{"formula": "polar orthorhombic HfO2", "sg": "Pca2_1", "case": "H interstitial next to a Hf vacancy, charge -1, C1 symmetry", "xc": "PBEsol at r²SCAN's lattice", "bond length H-O (at the defect) [Å]": 0.997, "distance H···O (to the nearest acceptor that the defect's H faces) [Å]": 1.925, "bond length O-O (at the defect) [Å]": 1.472}
{"formula": "tetragonal ZrSiO4", "sg": "I4_1/amd", "case": "H interstitial next to La replacing Zr, charge 0, C1 symmetry", "xc": "r²SCAN", "bond length H-O (at the defect, 96-site cell, one k-point) [Å]": 0.997, "distance H···O (to the nearest acceptor that the defect's H faces, 96-site cell, one k-point) [Å]": 1.822, "net spin moment [μB]": 0}